{"formula": "monoclinic Si5C3Sn2", "sg": "Cm", "xc": "DFT (LDA)", "formation enthalpy [eV per atom]": 0.26}
{"formula": "rhombohedral ordered Mg0.5Zn0.5O", "sg": "R-3m", "case": "P atom occupying an O lattice site (P_O) (next to 3 Mg and 3 Zn), site fraction 1/16", "xc": "MS2", "remark": "doubtful", "total spin moment per cell [Bohr magnetons]": 0.375, "largest on-site spin moment [Bohr magnetons]": 0.094}
{"formula": "rhombohedral ordered Hg0.8Zn0.2S", "sg": "R3m", "xc": "MACE-MPA-0 (machine-learned potential)", "V/N [A^3/atom]": 25.7}
{"formula": "Tl2Ga2SeTe2S", "sg": "Pm", "xc": "DFT-PBEsol", "mass per unit volume [g/cc]": 7.033, "average nearest-neighbor distance [Å]": 2.651, "unit cell dimension a [Å]": 8.109, "lattice constant b [Å]": 6.520, "c lattice constant [Å]": 8.170, "β (conventional cell) [deg]": 91.28}
{"formula": "orthorhombic Hf3WO8(100) surface", "sg": "Cmmm", "case": "6.8 Å thick", "xc": "DFT (LDA)", "N(E) within ~0.2 eV of EF [states/eV per atom]": 0.420}
{"formula": "cubic CdCuAl4O8", "sg": "F-43m", "xc": "DFT-PBE", "V/N [A^3/atom]": 10.3}
{"formula": "Sc2In3AlN6", "case": "thin film exposing the (010) face, thickness ≈ 10 Å, indices referred to the ordered cell, P substituted for the outermost N", "xc": "DFT (LDA)", "calculated band gap [eV]": 0.00}
{"formula": "Ba4Si3GeO12", "sg": "P1", "xc": "DFT-PBEsol", "V/N [A^3/atom]": 16.1}